{"compound": "zinc oxysulfate", "space_group": "Cmcm, orthorhombic", "method": "DFT (r2SCAN)", "electron DOS effective mass [m_0]": 0.45, "electron effective density of states (Nc) at 300 K [cm^-3]": 7.7e+18, "ΔE to next CB [eV]": 1.81, "effective mass (holes) [m_0]": 2.5, "hole DOS effective mass [m_0]": 2.6, "valence-band effective DOS at 300 K [cm^-3]": 1e+20}
{"compound": "HgPdF5", "space_group": "C2/c, monoclinic", "method": "DFT (r2SCAN)", "electron DOS effective mass [m_0]": 1.9, "electron effective density of states (Nc) at 300 K [cm^-3]": 6.8e+19, "E(next same-spin CB) − E(lowest CB) [eV]": 0.43, "effective mass (holes) [m_0]": 1.1, "hole DOS effective mass [m_0]": 9.1, "valence-band effective DOS at 300 K [cm^-3]": 6.8e+20}
{"compound": "RbLiAg2Br4", "space_group": "I222, orthorhombic", "method": "r2SCAN+rVV10", "electron DOS effective mass [m_0]": 0.44, "electron effective density of states (Nc) at 300 K [cm^-3]": 7.4e+18, "ΔE to next CB [eV]": 2.35, "effective mass (holes) [m_0]": 0.73, "hole DOS effective mass [m_0]": 0.74, "valence-band effective DOS at 300 K [cm^-3]": 1.6e+19}
{"compound": "YCu3Te3", "space_group": "R-3, rhombohedral", "method": "DFT (r2SCAN)", "electron DOS effective mass [m_0]": 2.1, "electron effective density of states (Nc) at 300 K [cm^-3]": 7.7e+19, "ΔE to next CB [eV]": 0.14, "effective mass (holes) [m_0]": 0.39, "hole DOS effective mass [m_0]": 0.74, "valence-band effective DOS at 300 K [cm^-3]": 1.6e+19}
{"compound": "thortveitite-type yttrium pyrosilicate", "method": "DFT (r2SCAN)", "electron DOS effective mass [m_0]": 0.56, "electron effective density of states (Nc) at 300 K [cm^-3]": 1.1e+19, "ΔE to next CB [eV]": 0.84, "effective mass (holes) [m_0]": 3.2, "hole DOS effective mass [m_0]": 4.2, "valence-band effective DOS at 300 K [cm^-3]": 2.2e+20}
{"compound": "KNaYCl5", "space_group": "C2/c", "method": "r2SCAN+rVV10", "electron DOS effective mass [m_0]": 4.3, "electron effective density of states (Nc) at 300 K [cm^-3]": 2.2e+20, "ΔE to next CB [eV]": 0.03, "effective mass (holes) [m_0]": 3.1, "hole DOS effective mass [m_0]": 3.9, "valence-band effective DOS at 300 K [cm^-3]": 1.9e+20}
{"compound": "ordered Cs0.75Na0.25Si", "space_group": "Cmcm, orthorhombic", "method": "DFT (r2SCAN)", "electron DOS effective mass [m_0]": 0.46, "electron effective density of states (Nc) at 300 K [cm^-3]": 7.7e+18, "ΔE to next CB [eV]": 0.55, "effective mass (holes) [m_0]": 2.9, "hole DOS effective mass [m_0]": 7.4, "valence-band effective DOS at 300 K [cm^-3]": 5e+20}
{"compound": "KHf2(AsO4)3", "space_group": "R-3c, rhombohedral", "method": "DFT (r2SCAN)", "electron DOS effective mass [m_0]": 0.54, "electron effective density of states (Nc) at 300 K [cm^-3]": 1e+19, "ΔE to next CB [eV]": 0.38, "effective mass (holes) [m_0]": 2.5, "hole DOS effective mass [m_0]": 2.7, "valence-band effective DOS at 300 K [cm^-3]": 1.1e+20}
{"compound": "KCr3(SO4)2(OH)6", "space_group": "R-3m, rhombohedral", "method": "r2SCAN+U", "electron DOS effective mass [m_0]": 2.4, "electron effective density of states (Nc) at 300 K [cm^-3]": 9.5e+19, "E(next same-spin CB) − E(lowest CB) [eV]": 0.19, "energy offset to the CBM of the other spin channel [eV]": 0.22, "effective mass (holes) [m_0]": 3.6, "hole DOS effective mass [m_0]": 3.8}
{"compound": "C30H24Cl2N8O2", "space_group": "P-1", "method": "r2SCAN+rVV10", "electron DOS effective mass [m_0]": 6.7, "electron effective density of states (Nc) at 300 K [cm^-3]": 4.4e+20, "ΔE to next CB [eV]": 0.00, "effective mass (holes) [m_0]": 5.4, "hole DOS effective mass [m_0]": 7.7, "valence-band effective DOS at 300 K [cm^-3]": 5.4e+20}
{"compound": "C10H18N8O14U", "space_group": "P-1, triclinic", "method": "r2SCAN+rVV10", "electron DOS effective mass [m_0]": 34, "electron effective density of states (Nc) at 300 K [cm^-3]": 5.1e+21, "ΔE to next CB [eV]": 0.03, "effective mass (holes) [m_0]": 27, "hole DOS effective mass [m_0]": 16, "valence-band effective DOS at 300 K [cm^-3]": 1.6e+21}
{"compound": "C10H13N3O3", "space_group": "P21", "method": "r2SCAN+rVV10", "electron DOS effective mass [m_0]": 9.2, "electron effective density of states (Nc) at 300 K [cm^-3]": 7e+20, "ΔE to next CB [eV]": 0.00, "effective mass (holes) [m_0]": 6.6, "hole DOS effective mass [m_0]": 6.4, "valence-band effective DOS at 300 K [cm^-3]": 4e+20}
{"compound": "Sr2MnGe2O7 melilite", "method": "r2SCAN+U", "electron DOS effective mass [m_0]": 0.43, "electron effective density of states (Nc) at 300 K [cm^-3]": 7e+18, "E(next same-spin CB) − E(lowest CB) [eV]": 1.94, "hole DOS effective mass [m_0]": 19, "valence-band effective DOS at 300 K [cm^-3]": 2e+21, "separation of the two highest valence bands in the VBM spin channel [eV]": 0.13}
{"compound": "Ca4NdO(BO3)3", "space_group": "Cm, monoclinic", "method": "DFT (r2SCAN)", "electron DOS effective mass [m_0]": 1.2, "electron effective density of states (Nc) at 300 K [cm^-3]": 3.4e+19, "ΔE to next CB [eV]": 0.32, "effective mass (holes) [m_0]": 2.9, "hole DOS effective mass [m_0]": 3.0, "valence-band effective DOS at 300 K [cm^-3]": 1.3e+20}
{"compound": "La5O4(SeO3)2Br3", "space_group": "C2/m, monoclinic", "method": "DFT (r2SCAN)", "electron DOS effective mass [m_0]": 2.2, "electron effective density of states (Nc) at 300 K [cm^-3]": 8.1e+19, "ΔE to next CB [eV]": 0.35, "effective mass (holes) [m_0]": 6.3, "hole DOS effective mass [m_0]": 7.5, "valence-band effective DOS at 300 K [cm^-3]": 5.1e+20}
{"compound": "Cs2CuCl7", "space_group": "I4/mmm, tetragonal", "method": "r2SCAN+rVV10", "electron DOS effective mass [m_0]": 2.2, "electron effective density of states (Nc) at 300 K [cm^-3]": 8.4e+19, "ΔE to next CB [eV]": 1.73, "effective mass (holes) [m_0]": 2.3, "hole DOS effective mass [m_0]": 11, "valence-band effective DOS at 300 K [cm^-3]": 9.4e+20}